First-principles data

Within harmonic transition-state theory on r2SCAN+rVV10//rev-vdW-DF2, the reaction Mo(N(CH3)2)2* → Mo(N(CH3)2)* + N(CH3)2* on Si-terminated tetragonal MoSi2(112) (remark: the same calculation in rev-vdW-DF2 missed its lab check on barriers; no saddle was found on the path) is found to have a log10 of the forward rate constant in s⁻¹ (200 °C) of 2.9, a log10 of the forward rate constant in s⁻¹ (300 °C) of 4.8, a log10 of the forward rate constant in s⁻¹ (400 °C) of 6.2 and a log10 of the backward rate constant in s⁻¹ (300 °C, per site at unit coverages) of 6.0.
SiF2CH3* → SiFCH3* + F* on Mo(110) was studied in harmonic transition-state theory on r2SCAN+rVV10//rev-vdW-DF2 (remark: the same calculation in rev-vdW-DF2 missed its lab check on barriers), where its log10 of the forward rate constant in s⁻¹ (200 °C) equals 7.1, its log10 of the forward rate constant in s⁻¹ (300 °C) equals 8.1, its log10 of the forward rate constant in s⁻¹ (400 °C) equals 8.9 and its log10 of the backward rate constant in s⁻¹ (300 °C, per site at unit coverages) equals 9.3.
Within harmonic transition-state theory on RPBE//rev-vdW-DF2, Ru(OH)(ad) + H(ad) → Ru(ad) + H2O(ad) on Ru(0001) (remark: the saddle is only one stage's, and another may be higher; DFT didn't follow the whole path) is found to have a log10 of the forward rate constant in s⁻¹ (200 °C, per site at unit coverages) of -4.4, a log10 of the forward rate constant in s⁻¹ (300 °C, per site at unit coverages) of -1.3, a log10 of the forward rate constant in s⁻¹ (400 °C, per site at unit coverages) of 0.9 and a log10 of the backward rate constant in s⁻¹ (300 °C, per site at unit coverages) of 7.9.
CH2NC* → CH2* + CN* on Al/Co-terminated CoAl(110) was studied in harmonic transition-state theory on RPBE//rev-vdW-DF2 (remark: the program warned about an electronic state; the barrier may be far too high, as the path may not begin at the reactant's lowest pose), where its log10 of the forward rate constant in s⁻¹ (200 °C) equals 3.6, its log10 of the forward rate constant in s⁻¹ (300 °C) equals 5.1, its log10 of the forward rate constant in s⁻¹ (400 °C) equals 6.2 and its log10 of the backward rate constant in s⁻¹ (300 °C, per site at unit coverages) equals 3.7.
Within harmonic transition-state theory on r2SCAN+rVV10//rev-vdW-DF2, the elementary step AlH(CH3)2F* + * → AlH(CH3)2* + F* on Al3Ti(110) with Al termination (remark: the same calculation in rev-vdW-DF2 missed its lab check on barriers) is found to have a log10 of the forward rate constant in s⁻¹ (200 °C) of 8.2, a log10 of the forward rate constant in s⁻¹ (300 °C) of 8.9, a log10 of the forward rate constant in s⁻¹ (400 °C) of 9.4 and a log10 of the backward rate constant in s⁻¹ (300 °C, per site at unit coverages) of 11.8.
Within harmonic transition-state theory on RPBE//rev-vdW-DF2, the reaction SiHN(C(CH3)(NCH3))(CH3)* → Me-amd* + SiH* on Si-terminated NiSi2(111) (Me-amd: N,N'-dimethylacetamidinate) (remark: the barrier may be too low, as DFT didn't follow the whole path) is found to have a log10 of the forward rate constant in s⁻¹ (200 °C) of 8.8, a log10 of the forward rate constant in s⁻¹ (300 °C) of 9.7, a log10 of the forward rate constant in s⁻¹ (400 °C) of 10.3 and a log10 of the backward rate constant in s⁻¹ (300 °C, per site at unit coverages) of 7.9.
Within harmonic transition-state theory on r2SCAN+rVV10//rev-vdW-DF2, the reaction SiH2Cl2* → SiHCl2* + H* on Cu(111) (remark: the same calculation in rev-vdW-DF2 missed its lab check on barriers) is found to have a log10 of the forward rate constant in s⁻¹ (200 °C) of 13.0, a log10 of the forward rate constant in s⁻¹ (300 °C) of 13.1, a log10 of the forward rate constant in s⁻¹ (400 °C) of 13.1, a log10 of the backward rate constant in s⁻¹ (300 °C, per site at unit coverages) of 9.2 and a log10 of the reaction probability per collision from the gas (300 °C) of 0.0.
Within harmonic transition-state theory on rev-vdW-DF2, the surface reaction C2H5_ads → CH3_ads + CH2_ads over Ir(211) (remark: this method missed its lab check on barriers) is found to have a log10 of the forward rate constant in s⁻¹ (200 °C) of 2.8, a log10 of the forward rate constant in s⁻¹ (300 °C) of 4.6, a log10 of the forward rate constant in s⁻¹ (400 °C) of 5.9 and a log10 of the backward rate constant in s⁻¹ (300 °C, per site at unit coverages) of -0.2.
Within harmonic transition-state theory on r2SCAN+rVV10//rev-vdW-DF2, the surface reaction CH2CH_ads → C2H2_ads + H_ads on NiAl(110), Al/Ni termination (remark: the same calculation in rev-vdW-DF2 missed its lab check on barriers) is found to have a log10 of the forward rate constant in s⁻¹ (200 °C) of 8.6, a log10 of the forward rate constant in s⁻¹ (300 °C) of 9.4, a log10 of the forward rate constant in s⁻¹ (400 °C) of 9.9 and a log10 of the backward rate constant in s⁻¹ (300 °C, per site at unit coverages) of 4.5.
the reaction CH2CHCH* → C2H2* + CH2* on Si-terminated CoSi2(111) was studied in harmonic transition-state theory on RPBE//rev-vdW-DF2, where its log10 of the forward rate constant in s⁻¹ (200 °C) equals 3.0, its log10 of the forward rate constant in s⁻¹ (300 °C) equals 4.8, its log10 of the forward rate constant in s⁻¹ (400 °C) equals 6.0 and its log10 of the backward rate constant in s⁻¹ (300 °C, per site at unit coverages) equals 4.7.
Within harmonic transition-state theory on optB88-vdW//rev-vdW-DF2, the reaction TiF4* + H* → TiF3* + HF* on the N/Ti-terminated TiN(100) surface (remark: the same calculation in rev-vdW-DF2 missed its lab check on barriers; freeing the products takes more than this barrier; a reactant or product has no intact minimum) is found to have a log10 of the forward rate constant in s⁻¹ (200 °C, per site at unit coverages) of -11.6, a log10 of the forward rate constant in s⁻¹ (300 °C, per site at unit coverages) of -7.2 and a log10 of the forward rate constant in s⁻¹ (400 °C, per site at unit coverages) of -4.1.
the reaction Ta(CH3C(CH2)CH3)Br4* → TaBr4* + CH3C(CH2)CH3* on Al-terminated Al3Ta(110) was studied in harmonic transition-state theory on rev-vdW-DF2 (remark: this method missed its lab check on barriers), where its log10 of the forward rate constant in s⁻¹ (200 °C) equals 8.2, its log10 of the forward rate constant in s⁻¹ (300 °C) equals 9.0, its log10 of the forward rate constant in s⁻¹ (400 °C) equals 9.7 and its log10 of the backward rate constant in s⁻¹ (300 °C, per site at unit coverages) equals -1.1.
the step NH3* + O* → NH2* + OH* on the Si-terminated (111) facet of the C54 phase of TiSi2 was studied in harmonic transition-state theory on r2SCAN+rVV10//rev-vdW-DF2 (remark: the same calculation in rev-vdW-DF2 missed its lab check on barriers), where its log10 of the forward rate constant in s⁻¹ (200 °C, per site at unit coverages) equals 6.4, its log10 of the forward rate constant in s⁻¹ (300 °C, per site at unit coverages) equals 7.4, its log10 of the forward rate constant in s⁻¹ (400 °C, per site at unit coverages) equals 8.1 and its log10 of the backward rate constant in s⁻¹ (300 °C, per site at unit coverages) equals 8.6.
*MoO(NH2)Cl3 + *H → *MoO(NH2)Cl2 + *HCl over Mo/N-terminated β-phase Mo2N(001) was studied in harmonic transition-state theory on rev-vdW-DF2 (remark: this method missed its lab check on barriers; close to its periodic image, so may depend on the cell's size; probably too high; only an estimate, as no saddle converged), where its log10 of the forward rate constant in s⁻¹ (200 °C, per site at unit coverages) equals -0.4, its log10 of the forward rate constant in s⁻¹ (300 °C, per site at unit coverages) equals 2.2, its log10 of the forward rate constant in s⁻¹ (400 °C, per site at unit coverages) equals 4.1 and its log10 of the backward rate constant in s⁻¹ (300 °C, per site at unit coverages) equals 11.4.
Al(Me-amd)I* → AlI* + Me-amd* on the Al/Rh-terminated RhAl(110) surface (Me-amd: N,N'-dimethylacetamidinate) was studied in harmonic transition-state theory on rev-vdW-DF2 (remark: this method missed its lab check on barriers; a pose with a barely broken bond is lower; DFT didn't follow the whole path), where its log10 of the forward rate constant in s⁻¹ (200 °C) equals 3.3, its log10 of the forward rate constant in s⁻¹ (300 °C) equals 4.5 and its log10 of the forward rate constant in s⁻¹ (400 °C) equals 5.3.
the elementary step cyclo[CH2CH2CH2CH2CH2]* → cyclo[CH2CH2CH2CH2CH]* + H* on the W(110) surface was studied in harmonic transition-state theory on RPBE//rev-vdW-DF2 (remark: the reactant is unbound in this method, so this means little), where its log10 of the forward rate constant in s⁻¹ (200 °C) equals 5.7, its log10 of the forward rate constant in s⁻¹ (300 °C) equals 6.8 and its log10 of the forward rate constant in s⁻¹ (400 °C) equals 7.7.
Within harmonic transition-state theory on optB88-vdW//rev-vdW-DF2, the reaction SiBr* → Br* + Si* on Si-terminated TiSi(210) (axes b < c < a) (remark: the same calculation in rev-vdW-DF2 missed its lab check on barriers) is found to have a log10 of the forward rate constant in s⁻¹ (200 °C) of 11.8, a log10 of the forward rate constant in s⁻¹ (300 °C) of 12.0, a log10 of the forward rate constant in s⁻¹ (400 °C) of 12.1 and a log10 of the backward rate constant in s⁻¹ (300 °C, per site at unit coverages) of 9.5.
Within harmonic transition-state theory on RPBE//rev-vdW-DF2, the elementary step H2* → 2 H* on NiSi(111) with mixed Ni/Si termination is found to have a log10 of the forward rate constant in s⁻¹ (200 °C) of 6.8, a log10 of the forward rate constant in s⁻¹ (300 °C) of 7.2, a log10 of the forward rate constant in s⁻¹ (400 °C) of 7.5, a log10 of the backward rate constant in s⁻¹ (300 °C, per site at unit coverages) of 1.8 and a log10 of the reaction probability per collision from the gas (300 °C) of -4.4.
Within harmonic transition-state theory on r2SCAN+rVV10//rev-vdW-DF2, the reaction Ru(cyclo[C(CHCH3)CHCHCHCH])* → Ru* + cyclo[C(CHCH3)CHCHCHCH]* on Ru/Si-terminated CsCl-type RuSi(110) (remark: the same calculation in rev-vdW-DF2 missed its lab check on barriers) is found to have a log10 of the forward rate constant in s⁻¹ (200 °C) of -8.0, a log10 of the forward rate constant in s⁻¹ (300 °C) of -4.2, a log10 of the forward rate constant in s⁻¹ (400 °C) of -1.6 and a log10 of the backward rate constant in s⁻¹ (300 °C, per site at unit coverages) of 6.9.
the decomposition of surface-bound SiI3N(CH3)2 to surface-bound N(CH3)2 and SiI3 on silicon-terminated NbSi2(10-12) was studied in harmonic transition-state theory on rev-vdW-DF2 (remark: this method missed its lab check on barriers; only an estimate, as no saddle converged; further bonds break past the saddle), where its log10 of the forward rate constant in s⁻¹ (200 °C) equals 12.0, its log10 of the forward rate constant in s⁻¹ (300 °C) equals 12.2, its log10 of the forward rate constant in s⁻¹ (400 °C) equals 12.3, its log10 of the backward rate constant in s⁻¹ (300 °C, per site at unit coverages) equals 0.6 and its log10 of the reaction probability per collision from the gas (300 °C) equals 0.0.
the reaction chain-C6* → CCCCC* + C* on Al-terminated γ-TiAl(110) (chain-C6: a chain of bare carbon atoms) was studied in harmonic transition-state theory on r2SCAN+rVV10//rev-vdW-DF2 (remark: the same calculation in rev-vdW-DF2 missed its lab check on barriers; the surface itself rearranges; a much lower path may exist; the slab's lower magnetic state isn't used), where its log10 of the forward rate constant in s⁻¹ (200 °C) equals -2.8, its log10 of the forward rate constant in s⁻¹ (300 °C) equals 0.0, its log10 of the forward rate constant in s⁻¹ (400 °C) equals 2.0 and its log10 of the backward rate constant in s⁻¹ (300 °C, per site at unit coverages) equals -3.7.
Within harmonic transition-state theory on rev-vdW-DF2, the reaction Rh(acac)* → Rh(CH3C(O)CHC(CH2)O)* + H* on Rh(211) (acac: acetylacetonate) (remark: this method missed its lab check on barriers) is found to have a log10 of the forward rate constant in s⁻¹ (200 °C) of 9.5, a log10 of the forward rate constant in s⁻¹ (300 °C) of 10.0, a log10 of the forward rate constant in s⁻¹ (400 °C) of 10.4 and a log10 of the backward rate constant in s⁻¹ (300 °C, per site at unit coverages) of 4.8.
the surface reaction TaI3(a) → TaI2(a) + I(a) on the N termination of ε-TaN(10-11) was studied in harmonic transition-state theory on r2SCAN+rVV10//rev-vdW-DF2 (remark: the same calculation in rev-vdW-DF2 missed its lab check on barriers), where its log10 of the forward rate constant in s⁻¹ (200 °C) equals 11.9, its log10 of the forward rate constant in s⁻¹ (300 °C) equals 12.0, its log10 of the forward rate constant in s⁻¹ (400 °C) equals 12.0 and its log10 of the backward rate constant in s⁻¹ (300 °C, per site at unit coverages) equals 10.5.
Within harmonic transition-state theory on rev-vdW-DF2, Si2H6* -> SiH3SiH2* + H* on IrSi(011) with Si termination, in the b < a < c setting (remark: this method missed its lab check on barriers; it probably has a faster way to split) is found to have a log10 of the forward rate constant in s⁻¹ (200 °C) of 9.1, a log10 of the forward rate constant in s⁻¹ (300 °C) of 9.6, a log10 of the forward rate constant in s⁻¹ (400 °C) of 9.9 and a log10 of the reaction probability per collision from the gas (300 °C) of -2.1.